{"formula": "beta-NiS", "case": "(112̄0)-oriented surface, 9.4 Å film", "xc": "r2SCAN meta-GGA", "remark": "doubtful: it includes the strain energy of another functional's geometry", "surface energy [J/m2]": 0.68}
{"formula": "NaLiNb2O6", "sg": "R3", "case": "neutral Na-on-Li antisite, 40-atom cell", "xc": "DFT (PBE)", "computed widest gap near the Fermi level [eV]": 4.014, "computed gap between filled and empty levels [eV]": 4.014}
{"formula": "4H-ZnS", "sg": "P63mc", "case": "neutral Cu interstitial, 32-atom cell, S-rich", "xc": "DFT (PBEsol)", "defect formation energy [eV]": 2.90}
{"formula": "trigonal SnO₂", "sg": "P3̄m1, No. 164", "case": "nanosheet, 1 layer", "lab value": "SnO2 (P42/mnm): electron affinity 4.3 eV", "xc": "PBE+D3(BJ)", "electron affinity [eV]": 5.76}
{"formula": "orthorhombic BN", "sg": "Fmm2, No. 42", "case": "nanosheet, 4 layers", "lab value": "BN (cubic, F-43m): electron affinity -0.3 eV", "xc": "DFT (PBE)", "electron affinity [eV]": 1.97}
{"formula": "orthorhombic TaVN₂", "sg": "Imm2, No. 44", "xc": "DFT (PBE)", "remark": "doubtful", "density of states within about 0.2 eV of the Fermi level [states/eV per atom]": 0.088}
{"formula": "hexagonal Sr₃CrN₃", "sg": "P6₃/m, No. 176", "case": "(0001)-oriented surface, 13.0 Å film", "xc": "DFT (PBEsol)", "remark": "doubtful: a reported test of magnetic order or of stability may not show what is said of it", "work function [eV]": 2.51}
{"formula": "tetragonal Ba₂YCu₃O₈", "sg": "P4/mmm, No. 123", "case": "Cs_Ba center, 1 in 4", "xc": "r2SCAN meta-GGA", "remark": "doubtful: it includes the strain energy of another functional's geometry", "substitution energy [eV]": 5.87}
{"formula": "orthorhombic MgZn₃O₄", "sg": "Amm2, No. 38", "case": "(010)-oriented surface, 4.0 Å film", "xc": "DFT (PBE)", "work function [eV]": 5.58}
{"formula": "hexagonal FePtSb", "sg": "P6̄2m, No. 189", "xc": "r2SCAN meta-GGA", "remark": "doubtful: it includes the strain energy of another functional's geometry", "energy of formation [eV/atom]": 0.11}
{"formula": "Ni3AgAl6", "sg": "P-3m1", "xc": "r2SCAN meta-GGA", "density of states within about 0.4 eV of the Fermi level [states/eV per atom]": 0.216, "energy of mixing from Ag2Al3 and Ni2Al3 in the P-3m1 structure [meV/atom]": 18.33}
{"formula": "monoclinic BiInS₃", "sg": "P2₁/m, No. 11", "case": "(010)-oriented surface, 5.8 Å film", "xc": "optB88-vdW", "remark": "doubtful: it includes the strain energy of another functional's geometry", "surface energy [J/m2]": 0.65}
{"formula": "CaBi₂", "case": "slab model of the (001) surface, about 9 Å thick, with Sr for the outermost Ca", "xc": "LDA (VWN)", "remark": "doubtful", "density of states within about 0.2 eV of the Fermi level [states/eV per atom]": 0.450}
{"formula": "FeB-type TiSi", "case": "(001)-oriented surface, 9.9 Å film", "xc": "r²SCAN+rVV10", "remark": "doubtful: it includes the strain energy of another functional's geometry", "surface energy [J/m2]": 2.80}
{"formula": "monoclinic CdZn₃O₄", "sg": "Cm, No. 8", "case": "Y_Zn center (site 5 of 6), 1 in 12", "xc": "r²SCAN+rVV10", "substitution energy [eV]": -4.22}
{"formula": "monoclinic MoSeTe", "sg": "Pm, No. 6", "xc": "MACE-MPA-0 (machine-learned potential)", "remark": "doubtful: it includes the strain energy of another functional's geometry", "energy of formation [eV/atom]": -0.39}